First-principles data

Crystal	Space group	Functional	DOS within ~0.2 eV of E_F [states/eV per atom]	Spin polarisation in the vicinity of the Fermi level [%]	Largest local magnetic moment (spin contribution) [μB]
H4FePtO4	P2/m	optB86b-vdW	0.376	-27.22	3.601